Calculated properties

RPBE on rescaled rev-vdW-DF2 geometries predicts that one silver atom incorporated on the tantalum sublattice of TaSi2 at 0.8 Å below the silicon-terminated (10-12) face (remark: the same calculation in rev-vdW-DF2 missed its lab check on pure metals) has a substitution energy (Ag taken from solid Ag, Ta returned to solid Ta) of 1.83 eV and a segregation energy (from the like site 4.2 Å deep, negative if this site is favored) of -1.87 eV. RPBE on rescaled rev-vdW-DF2 geometries predicts that Br substituting for one Ti atom at a depth of 4.5 Å in Ti(0001) (remark: the same calculation in rev-vdW-DF2 missed its lab check on pure metals; magnetic, but relaxed without spin) has a substitution energy (Br taken from gaseous HBr minus ½ H2, Ti returned to solid Ti) of 1.45 eV. BEEF-vdW on rescaled rev-vdW-DF2 geometries predicts that the Mg_Co defect 0.2 Å beneath the Al/Co-terminated (110) surface of CoAl (Mg displaced from the lattice site after relaxation) (remark: the same calculation in rev-vdW-DF2 missed its lab check on pure metals) has a substitution energy (Mg taken from solid Mg, Co returned to ferromagnetic solid Co) of 0.03 eV and a segregation energy (from the like site 4.1 Å deep, negative if this site is favored) of -2.36 eV. rev-vdW-DF2 gives B substituting for one Pt atom at a depth of 4.6 Å in Pt(111) (B displaced from the lattice site after relaxation) (remark: this method missed its lab check on pure metals) a substitution energy (B taken from gaseous BH3 minus 3/2 H2, Pt returned to solid Pt) of -0.90 eV.